DFT results

Crystal & Case & Theory & Remark & Result \\
\hline
adlayer of Me-amd on Sc/Si-terminated ScSi(010) (axes c < a < b) & 1.16 nm² cell, Me-amd: N,N'-dimethylacetamidinate & rev-vdW-DF2 & not checked against measurements & mean formation energy per adsorbate (0.9 per nm², against CH4(g), NH3(g) and H2(g)) 2.00 eV; mean formation energy per adsorbate (1.7 per nm², against CH4(g), NH3(g) and H2(g)) 1.92 eV; mean formation energy per adsorbate (2.6 per nm², against CH4(g), NH3(g) and H2(g)) 1.92 eV; mean formation energy per adsorbate (3.4 per nm², against CH4(g), NH3(g) and H2(g)) 1.92 eV \\
adlayer of Cp on Mo(110) & cell cross-section 1.75 nm^2 & RPBE//rev-vdW-DF2 & not checked against measurements & mean formation energy per adsorbate (4.0 per nm², against CH4(g) and H2(g)) 6.21 eV \\
adlayer of Cp on Al/Sc-terminated Al$_{3}$Sc(111) & cell cross-section 2.03 nm^2 & RPBE//rev-vdW-DF2 & not checked against measurements; the surface itself rearranges; at best metastable in rev-vdW-DF2; a forced packing, past saturation & mean formation energy per adsorbate (3.9 per nm², against CH4(g) and H2(g)) 6.77 eV \\
layer of N(CH$_{3}$)$_{2}$ adsorbed on the molybdenum/silicon-terminated (110) face of tetragonal-phase MoSi$_{2}$ & cell cross-section 1.25 nm^2 & RPBE//rev-vdW-DF2 & not checked against measurements & mean formation energy per adsorbate (5.6 per nm², against CH4(g), NH3(g) and H2(g)) 3.10 eV \\
layer of O(ads) on (Mo,N)-terminated β-Mo$_{2}$N(001) & cell cross-section 1.08 nm^2 & rev-vdW-DF2 & not checked against measurements; the surface itself rearranges; at best metastable in rev-vdW-DF2; the program warned about an electronic state; may be far too high, as forms that rebuild the surface were set aside & mean formation energy per adsorbate (17.6 per nm², against O2(g)) -2.63 eV \\
OH-covered Si-terminated MnP-type RhSi(011) (cell setting b < a < c) & cell cross-section 1.58 nm^2 & optB88-vdW//rev-vdW-DF2 & not checked against measurements; the surface itself rearranges & mean formation energy per adsorbate (11.4 per nm², against H2O(g) and H2(g)) -0.79 eV \\
an adlayer of N(CH3)2 on Al/Ni-terminated NiAl(110) & 0.94 nm² cell & RPBE//rev-vdW-DF2 & not checked against measurements & mean formation energy per adsorbate (1.1 per nm², against CH4(g), NH3(g) and H2(g)) 2.61 eV; mean formation energy per adsorbate (2.1 per nm², against CH4(g), NH3(g) and H2(g)) 2.72 eV; mean formation energy per adsorbate (3.2 per nm², against CH4(g), NH3(g) and H2(g)) 2.77 eV; mean formation energy per adsorbate (4.3 per nm², against CH4(g), NH3(g) and H2(g)) 2.82 eV; mean formation energy per adsorbate (5.3 per nm², against CH4(g), NH3(g) and H2(g)) 3.08 eV \\
an adlayer of CN on Hf/N-terminated HfN(100) & 1.03 nm² cell & RPBE//rev-vdW-DF2 & not checked against measurements; lies above a mixture of thinner and denser layers in rev-vdW-DF2 & mean formation energy per adsorbate (9.7 per nm², against CH4(g), NH3(g) and H2(g)) 2.93 eV \\
NH$_{2}$-covered Si-terminated Mo$_{3}$Si(110) & cell cross-section 1.35 nm^2 & optB88-vdW//rev-vdW-DF2 & not checked against measurements; the surface itself rearranges; at best metastable in rev-vdW-DF2; a forced packing, past saturation & mean formation energy per adsorbate (17.7 per nm², against NH3(g) and H2(g)) 0.26 eV \\
H-adsorbed IrSi(011) (Si termination, axis order b < a < c) & cell cross-section 1.57 nm^2 & optB88-vdW//rev-vdW-DF2 & not checked against measurements & mean formation energy per adsorbate (0.6 per nm², against H2(g)) -0.29 eV; mean formation energy per adsorbate (7.6 per nm², against H2(g)) -0.44 eV; mean formation energy per adsorbate (10.2 per nm², against H2(g)) -0.46 eV; mean formation energy per adsorbate (12.7 per nm², against H2(g)) -0.40 eV; mean formation energy per adsorbate (17.8 per nm², against H2(g)) -0.26 eV \\
Rh(111) slab with a SiH adsorbate layer & cell cross-section 1.01 nm^2 & rev-vdW-DF2 & the surface itself rearranges & mean formation energy per adsorbate (11.9 per nm², against SiH4(g) and H2(g)) -1.52 eV \\
W(110) slab with a CH adsorbate layer & cell cross-section 1.14 nm^2 & RPBE//rev-vdW-DF2 & - & mean formation energy per adsorbate (0.9 per nm², against CH4(g) and H2(g)) 0.23 eV; mean formation energy per adsorbate (3.5 per nm², against CH4(g) and H2(g)) 0.16 eV; mean formation energy per adsorbate (5.3 per nm², against CH4(g) and H2(g)) 0.42 eV; mean formation energy per adsorbate (7.0 per nm², against CH4(g) and H2(g)) 0.56 eV; mean formation energy per adsorbate (8.8 per nm², against CH4(g) and H2(g)) 0.71 eV; mean formation energy per adsorbate (10.5 per nm², against CH4(g) and H2(g)) 0.83 eV \\
(CH$_{3}$)$_{3}$CN-covered Al-terminated Al$_{3}$Ta(110) & cell cross-section 1.86 nm^2 & optB88-vdW//rev-vdW-DF2 & not checked against measurements & mean formation energy per adsorbate (4.3 per nm², against CH4(g), NH3(g) and H2(g)) 2.09 eV \\
Pt(111) slab with an Al(CH$_{3}$) adsorbate layer & cell cross-section 1.29 nm^2 & r2SCAN+rVV10//rev-vdW-DF2 & not checked against measurements & mean formation energy per adsorbate (9.3 per nm², against Al(s), CH4(g) and H2(g)) -1.66 eV; mean formation energy per adsorbate (10.1 per nm², against Al(s), CH4(g) and H2(g)) -1.51 eV \\
γ-TiAl(110) (Al termination) with a NH adlayer & cell cross-section 1.37 nm^2 & r2SCAN+rVV10//rev-vdW-DF2 & not checked against measurements; the surface itself rearranges; the slab's lower magnetic state isn't used & mean formation energy per adsorbate (13.1 per nm², against NH3(g) and H2(g)) -0.92 eV; mean formation energy per adsorbate (17.5 per nm², against NH3(g) and H2(g)) -0.79 eV \\
OH adlayer on the Si-terminated HfSi(210) surface (b < c < a) & cell cross-section 1.07 nm^2 & RPBE//rev-vdW-DF2 & not checked against measurements & mean formation energy per adsorbate (0.9 per nm², against H2O(g) and H2(g)) -0.97 eV; mean formation energy per adsorbate (3.7 per nm², against H2O(g) and H2(g)) -0.95 eV; mean formation energy per adsorbate (7.5 per nm², against H2O(g) and H2(g)) -0.67 eV; mean formation energy per adsorbate (9.4 per nm², against H2O(g) and H2(g)) -0.57 eV \\